DFT results

LaMg$_2$GeN (Cmcm, No. 63) by r2SCAN meta-GGA => interband ε2 (3 eV) 12, interband ε2 (5 eV) 9.6
LiTl$_2$ZnCl$_5$ (Cmc2$_1$, No. 36) by r2SCAN+rVV10 => field gradient Vzz (Li) 0.059 ×10²¹ V/m², field gradient's asymmetry (Li) 0.45, quadrupole coupling size (Li) 0.057 MHz, highest NQR line (Li) 0.030 MHz, field gradient Vzz (Zn) -2.32 ×10²¹ V/m², field gradient's asymmetry (Zn) 0.39